Calculated properties

Ag3AuAl4S2Te6 in P1, triclinic was studied in vdW-DF-cx (remark: doubtful: it includes the strain energy of another functional's geometry), where its enthalpy of formation equals -0.3 eV atom⁻¹.